DFT results

| Compound | Space group | Case | Functional | Result |
|---|---|---|---|---|
| monoclinic AgBiW2O8 | C2/m | gap: HSE06, wavelength: 589, thickness: 500 | r2SCAN with spin-orbit coupling, by independent particles and with the shift to HSE06's gap | spread of the onset of absorption between polarisations with spin-orbit coupling 0.14 eV; absorption coefficient at 589 nm with spin-orbit coupling 0 per μm; limiting solar efficiency of a film 500 nm thick with spin-orbit coupling 0.9 %; electronic permittivity by independent particles with spin-orbit coupling 5.23; Abbe number with spin-orbit coupling 19.3 |
| cubic Na2O | Fm-3m | - | r2SCAN+U | computed least direct gap 2.62 eV |
| LaZrRh | P4/nmm | - | r2SCAN+D4 | formation energy -0.60 eV per atom |
| AgGaTeSe | I212121 | - | r2SCAN | formation energy -0.43 eV per atom |
| monoclinic Rb2In2As2O | C2/m | - | r2SCAN+rVV10 | formation energy -0.93 eV per atom |
| Na5Zr2F13 | C2/m | (20-1) surface | r2SCAN | surface energy 0.37 J/m² |
| tetragonal Pt7SnGe2 | I4/mmm | - | r2SCAN | bulk modulus 209 GPa |
| tetragonal La2O | P4/mmm | - | r2SCAN | volume 23.1 Å³ per atom |